Computed values

Compound  Space group  Theory  V/N [Å3/atom]
TiNbWRu  Pmmm  AM05  15.3
CuMn2InS4  I-42m  HSE06 hybrid DFT  21.8
triclinic Li<sub>6</sub>Cl<sub>2</sub>I<sub>3</sub>Br  No. 1  r2SCAN meta-GGA  27.0
tetragonal TiCrN  No. 129  HSE06 hybrid DFT  10.1